Computed values

1. Si(100)-(2×1), with one NH2 and one H on each dimer, and every NH2 on the same side of the row, surface Si atom (bonded to N and 2 Si, and to F of the adsorbate; 1.6 Å below the adsorbate-free surface's top heavy atom) beside reacted F2 (split into 2 × F (on Si)), coverage 0.85 per nm²: PBEsol ΔSCF on r2SCAN+rVV10 geometries (remark: other products may be lower) Si 2p3/2 XPS binding energy referred to the vacuum level of the surface before adsorption and calibrated to a single measured peak 104.82 eV, Si 2p3/2 binding energy shift relative to the substrate peak 1.43 eV
2. dehydrated amorphous SiO2 surface exposing strained silicon atoms and bearing 1.4 free OH groups per square nanometer, surface Si atom (bonded to H and 3 O; 1.5 Å below the adsorbate-free surface's top heavy atom) beside reacted SiH4 (split into SiH3 (on O) and H (on Si)), θ = 0.69 nm⁻²: PBEsol ΔSCF on r2SCAN+rVV10 geometries (remark: its lab check passed, but had no case like this; one small patch, and a learned potential made the glass; the surface is metastable, as it has a lower form; other products may be lower) Si 2p3/2 XPS binding energy referred to the vacuum level of the surface before adsorption and calibrated to a single measured peak 108.47 eV, Si 2p3/2 binding energy shift relative to the substrate peak -0.10 eV
3. β-Si3N4(0001) with 6.0 Si-H and 6.0 NH per nm²: PBEsol ΔSCF on r2SCAN+rVV10 geometries (remark: its lab check passed, but had no case like this) vacuum-referenced Si 2p3/2 XPS binding energy of the interior component at a depth of roughly 3 Å (calibrated to a single measured peak) 105.51 eV, vacuum-referenced N 1s XPS binding energy of the interior component at a depth of roughly 3 Å (calibrated to a single measured peak) 401.62 eV
4. bare NiSi (010) substrate (Pnma axes, b < a, c), surface Si atom (bonded to 4 Ni and Si, and to O of the adsorbate; level with the adsorbate-free surface's top heavy atom) beside intact adsorbed W(CO)6, θ = 0.89 nm⁻²: r2SCAN ΔSCF on r2SCAN+rVV10 geometries (remark: its lab check passed, but had no case like this; the thin slab distorts; the surface is metastable, as it has a lower form; a bond of the surface opens) Si 2p3/2 BE (vs. E_F, one-point calibration to experiment) 99.92 eV, Si 2p3/2 binding energy shift relative to the substrate peak 0.35 eV, Si 2p3/2 BE shift from the substrate line (initial-state part only) 0.26 eV, screening component of the substrate-referenced silicon 2p3/2 binding-energy shift 0.09 eV
5. clean CoSi2(111) with the surface stacking sequence Si/Co/Si, surface Si atom (bonded to 3 Co and Si, and to Si of the adsorbate; level with the adsorbate-free surface's top heavy atom) beside intact adsorbed SiCl2, θ = 0.91 nm⁻²: RPBE ΔSCF on r2SCAN+rVV10 geometries (remark: its lab check passed, but had no case like this) Si 2p3/2 BE (vs. E_F, one-point calibration to experiment) 98.90 eV, Si 2p3/2 binding energy shift relative to the substrate peak -0.59 eV